r2SCAN predicts that a substitutional vanadium impurity at the silicon site in ruthenium silicide RuSi [Pm-3m] has a V Bader charge of 1.23 e, a V magnetic moment of 1.02 Bohr magnetons, a V_rel of 1.8 Å^3, a minimum V-Ru distance of 2.54 Å and a minimum V-Si distance of 2.90 Å.

r2SCAN predicts that V migration by the vacancy mechanism in TiSi [Pnma] (on Ti's site, paired with a vacancy of Ti, axes b < c < a) has a Bader charge on V in the most stable configuration of 0.89 e, a magnetic moment of V in the lowest-energy state of 0 Bohr magnetons, a ground-state relaxation volume of -6.3 Å^3, a shortest V–Si interatomic distance in the most stable configuration of 2.50 Å and a shortest V–Ti interatomic distance in the most stable configuration of 3.14 Å.

r2SCAN predicts that V on Al's site in CuAl2 [I4/mcm] has a V Bader charge of 0.61 e, a V magnetic moment of 2.29 Bohr magnetons, a V_rel of -1.0 Å^3, a minimum V-Al distance of 2.65 Å and a minimum V-Cu distance of 2.68 Å.

r2SCAN gives substitutional V solute on the C site at a coherent (111) twin boundary in C [Fd-3m] (in the q = +1 charge state) (remark: the charge may not stay on the guest) a vanadium Bader net charge at the nearest site to the fault plane of 1.54 e, a distance between vanadium and its closest atom, for V on the site nearest the fault plane of 1.779 Å, a Bader charge on V in the bulk-like region far from the fault of 1.50 e and a nearest-neighbor distance of V far from the fault of 1.756 Å.

r2SCAN predicts that a substitutional vanadium impurity at the scandium site in intermetallic ScAl [Pm-3m] has a V Bader charge of 0.16 e, a V magnetic moment of 2.49 Bohr magnetons, a V_rel of -6.2 Å^3, a minimum V-Al distance of 2.75 Å and a minimum V-Sc distance of 3.39 Å.